tantalum sulfide Ta₇S₁₂ in C2/m
functional: r2SCAN+rVV10
V/N: 18.6 A^3/atom

Ti2FeCo3Ga2 in Pn-3m
functional: r2SCAN meta-GGA
V/N: 12.3 A^3/atom

iron cobalt silicide Fe₂CoSi₃ in Cmmm, (100) facet
functional: r2SCAN meta-GGA
surface energy per unit area: 1.35 J m⁻²

Ca₇Zn₁₆GeSb₁₆ in Cm
functional: HSE06 hybrid DFT
computed VBM–CBM gap: 0.52 eV